DFT results

At the MN12-SX level, 2H-tungsten(IV) telluride (space group P6$_{3}$/mmc) (under uniaxial strain of +1.5% in the [11$\bar{2}$0] direction, other dimensions fixed) shows a calculated smallest direct gap of 1.264 eV and a median energy of the optical transitions of 3.924 eV.